rhombohedral lead molybdenum tungsten oxide (Pb6MoW3O18) (R3, rhombohedral)
functional: DSH
theoretical smallest valence-to-conduction band gap at the same k-point: 4.422 eV

tetragonal chromium boride (Cr3B2) (P4/mbm, tetragonal)
functional: MACE-MPA-0 (machine-learned potential)
incompressibility: 307 GPa

trigonal cadmium aluminum tin oxide (CdAl2SnO6) (P-3m1, trigonal), +1% biaxial strain parallel to (0001)
functional: r2SCAN+D3(BJ)
volume per atom: 11.4 Å^3/atom

trigonal Au-In-Bi compound Au2In2Bi (P3m1, trigonal)
functional: PET-OMAD-S (machine-learned potential)
remark: without LO-TO splitting
top zone-centre optical mode: 137 cm^-1